Computed values

Q: What does rev-vdW-DF2 give for SiH2I2 adsorbed on a silicon-terminated Mo3Si(110) slab precovered with 14.8 fluorine atoms per nm² (periodic surface cell of 1.35 square nanometres) (remark: the surface itself rearranges; the layer rearranges into a lower form than its reference; an adsorbed state may be short-lived; it may split as it lands; may include a further rebuilding of the surface)?
A: The length of the longest I-Si bond within the adsorbed species is 2.46 angstrom and the Si–H bond distance in the adsorbate is 1.48 angstrom.

Task: estimate the rev-vdW-DF2 result for adsorbed SiH2I2 on the mixed Ru/Si-terminated (110) surface of CsCl-type RuSi with a precoverage of 12.3 F atoms per nm² (periodic surface cell of 0.97 square nanometres) (remark: the surface itself rearranges; the layer rearranges into a lower form than its reference; an adsorbed state may be short-lived; it may split as it lands; the layer has a lower arrangement that the search missed; may include a further rebuilding of the surface).
Answer: length of the longest I-Si bond within the adsorbed species 2.44 angstrom and length of the longest Si-H bond within the adsorbed species 1.55 angstrom